Simulation summary

Task: estimate the AM05 result for a sheet of NaSbBr4 (on the lattice of AgSbBr4).
Answer: electron affinity (EA) 4.5 eV

Task: estimate the PBEsol result for MgCu2-type ScAl₂ (under an applied pressure of 5 GPa).
Answer: electronic DOS in a window of about ±0.2 eV centered on the Fermi energy 0.604 states/eV per atom

Q: What does HSE06 give for a sheet of Mo2TiS3Se3 (remark: doubtful: this k-mesh is coarse for a metal)?
A: The work function Φ is 5.2 eV.

In the lab, unstrained FeSi (P213) shows a density of 6.1 g/cm³.
Q: What does PBE give for B20 FeSi (-1% [001] uniaxial strain)?
A: The D_calc is 6.366 g/cm3, the ⟨dNN⟩ is 2.274 angstrom, the minimum first-shell coordination distance d_min of Si is 2.274 angstrom, the largest Si–ligand distance in the first coordination shell is 2.765 angstrom and the average Poisson strain is 0.267 %.